DFT results

formula  space group  case  functional  remark  result
gaseous RhCp(CO)(CNMe)  -  name: carbonyl(cyclopentadienyl)(methyl isocyanide)rhodium  ωB97X-D3(BJ)  -  Rh Hirshfeld charge 0.19 e; total Hirshfeld charge of the cyclopentadienyl group -0.16 e; Hirshfeld partial charge on the carbonyl (CO) ligand -0.12 e; Hirshfeld charge on the methyl isocyanide ligand 0.09 e
amorphous organosilicate dielectric (SiCOH) with a CH2 bridge fraction of 0.25 (model composition Si32C16O48H32)  -  reaction Si-C + HF → Si-F + H-C of one molecule with one Si-C bond, mean over 3 typical bonds  r2SCAN+rVV10  barely checked against measurements; the glass is a bond-switching model; probably about 0.2 eV too low, to judge by coupled cluster on molecules  reaction barrier measured from the free molecule and the empty glass 1.50 eV; ΔE‡ relative to the molecule's lowest minimum beside the bond 2.04 eV
decomposition of the OH adsorbate to H and O adatoms on ruthenium (10-15)  -  -  r2SCAN+rVV10//rev-vdW-DF2  not checked against measurements  ΔE_rxn (species adsorbed separately) -0.43 eV
reaction 2 Ru(dmbd)(CO)3(g) + 3 SiHCl3(g) → Ru2Si3(s) + 6 C2H2(g) + 6 CO(g) + H2(g) + 9 HCl(g)  -  dmbd: 2,3-dimethylbutadiene  RPBE//rev-vdW-DF2  this method missed its lab check, putting depositions too far uphill  reaction energy without zero-point or thermal corrections 22.58 eV; ΔrG at 200 °C, pi = 1 bar for every gas 9.13 eV; ΔrG at 300 °C, pi = 1 bar for every gas 6.69 eV; ΔrG at 400 °C, pi = 1 bar for every gas 4.25 eV
ruthenium aluminide (RuAl)  No. 221  substrate-free layer, 1.05 nm thick, parallel to the (110) plane, 5 atomic layers, with 7.9 N atoms/nm² adsorbed in an ordered layer on the top face, 300 K, current along [001], by projection on atomic spheres  r2SCAN  magnetic here, unlike the bulk, perhaps spuriously; functionals differ widely on its moments  proportion of the total ballistic conductance G_bal in the nitrogen adlayer 6.8 %; ballistic conductance projected onto layer 1 from the top (Al + Ru), normalized to the total 17.7 %; ballistic conductance projected onto layer 2 from the top (Al + Ru), normalized to the total 12.9 %; ballistic conductance projected onto layer 3 from the top (Al + Ru), normalized to the total 16.2 %; ballistic conductance projected onto layer 4 from the top (Al + Ru), normalized to the total 22.6 %; ballistic conductance projected onto layer 5 from the top (Al + Ru), normalized to the total 23.8 %
4H-silicon carbide  -  B-on-C substitution (BC), 4H polytype, charge +1, spin 1, on the quasi-cubic site of C, about Cs symmetry, nucleus: Si with 3 C at 1.88 to 1.89 Å and 1 B at 1.93 Å, 1.93 Å from the atom with the most spin  r2SCAN on HSE06 geometries  the ground state is unsure; the isotropic part lacks core polarization  Si-29 contact hyperfine constant 17.7 MHz; anisotropic part b of the silicon-29 hyperfine interaction (where A∥ = a + 2b) 0.51 MHz
amorphous InGaZnO4 with a low mass density of 5.24 g cm⁻³  -  H atom (neighbours Ga at 1.57 Å (which has 3 O); nearest O at 2.75 and 2.81 Å) at an O vacancy holding one H (charge 0; as H on metal; the missing O was bonded to 2 Ga and 2 Zn; nearest metals Ga at 1.7 Å, Zn at 2.5 Å, Ga at 2.9 Å, In at 3.3 Å and Zn at 3.5 Å)  r2SCAN  not checked against measurements; a learned potential made the glass; this form is never the stable one in HSE06  ¹H isotropic hyperfine parameter a 17 MHz; principal hyperfine parameter Aii of ¹H (smallest in magnitude) 14.4 MHz; ¹H hyperfine coupling tensor principal component (intermediate in magnitude) 14.6 MHz; ¹H hyperfine interaction along the principal axis of strongest coupling 22.2 MHz
SrMoO3/t-BaTiO3 (P4mm)/SrMoO3 (001) junction with MoO2-terminated electrodes at zero bias (short circuit)  -  17 cation planes thick, ending in BaO, cubic perovskite SrMoO3 strained to fit the film, abrupt single-domain model  RPBE on r2SCAN+rVV10 geometries  the same calculation in r2SCAN+rVV10 missed its lab check; carriers spilled into the film in r2SCAN+rVV10, so barriers and fields reflect a pinned band edge, not the interface; includes any change in the interface's bonding  change in electron Schottky barrier height on polarization reversal (P away from minus toward the electrode) 0.52 eV